{"compound": "Ni₂MnO₄", "space_group": "No. 74", "method": "r2SCAN+U", "remark": "the magnetic order is undecided", "max. atomic moment [μB]": 2.64, "spontaneous magnetization [T]": 0.16, "energy of the lowest non-ferromagnetic order relative to the ferromagnetic state [meV per magnetic atom]": -48}